Calculated properties

LiO3 [Imm2], (100) surface, 4.1 Å film | MS1 | work function 5.3 eV